Calculated properties

HSE06 gives Hf on Al's site next to O on N's site in wurtzite AlN in P63mc (charge -1, spin 1/2, about Cs symmetry, nucleus: Hf with 1 O at 2.08 Å and 4 N at 2.09 to 2.84 Å, part of the defect and with the most spin) (remark: hardly checked against measurements for such a metal; the orbital term is left out, and may be large; the isotropic part lacks core polarization) a hafnium-177 hyperfine interaction tensor eigenvalue closest to zero of -12.6 MHz, a ¹⁷⁷Hf A-tensor eigenvalue of intermediate magnitude of 14.6 MHz and a ¹⁷⁷Hf HFC principal value Aii (greatest in magnitude) of 31.1 MHz.
HSE06 gives the Ta_{Hf}–Sr_{Hf} complex in monoclinic HfO2 in P21/c, monoclinic (charge 0, spin 1/2, about C1 symmetry, nucleus: Hf with 7 O at 2.02 to 2.46 Å, 2.03 Å from the atom with the most spin) (remark: the isotropic part lacks core polarization) a hafnium-177 hyperfine interaction tensor eigenvalue closest to zero of -22.6 MHz, a ¹⁷⁷Hf A-tensor eigenvalue of intermediate magnitude of -23.4 MHz and a ¹⁷⁷Hf HFC principal value Aii (greatest in magnitude) of -25.7 MHz.
HSE06 predicts that N on O's site next to N on O's site in HfZrO4 in Pc (polar orthorhombic phase, Hf and Zr in alternate (001) planes, charge +3, spin 1/2, on the O site with 2 Hf and 1 Zr at a mean 2.11 Å and the O site with 2 Hf and 2 Zr at a mean 2.19 Å, about C1 symmetry, nucleus: Hf with 6 O at 1.96 to 2.35 Å and 2 N at 2.21 to 2.70 Å, 2.7 Å from the atom with the most spin) (remark: the isotropic part lacks core polarization) has a hafnium-177 hyperfine interaction tensor eigenvalue closest to zero of 60.2 MHz, a ¹⁷⁷Hf A-tensor eigenvalue of intermediate magnitude of 60.9 MHz and a ¹⁷⁷Hf HFC principal value Aii (greatest in magnitude) of 80.6 MHz.
HSE06 predicts that the Hf_{Si}–C_{Si} complex in β-Si3N4 in P63/m, hexagonal (charge +1, spin 1/2, about C1 symmetry, nucleus: Hf with 5 N at 1.99 to 2.78 Å, part of the defect, 3.22 Å from the atom with the most spin) (remark: the isotropic part lacks core polarization) has a hafnium-177 hyperfine interaction tensor eigenvalue closest to zero of -5.65 MHz, a ¹⁷⁷Hf A-tensor eigenvalue of intermediate magnitude of -5.90 MHz and a ¹⁷⁷Hf HFC principal value Aii (greatest in magnitude) of -7.00 MHz.